Computed values

TPSSh run on Mg₅HgSTe₅ (space group Pmm2), in the Cd₅HgSTe₅ lattice finished: calculated band gap = 1.92 eV
PBEsol run on Al₃B₂As₅ (space group Imm2), in the Ga₃B₂As₅ lattice finished: calculated band gap = 0.55 eV